Simulation summary

Within GGA-PBEsol, a neutral Cu vacancy defect (Vac_Cu) in AgCu4Zr (F-43m) is found to have a vacancy-induced Δμ_tot of 0.00 Bohr magnetons.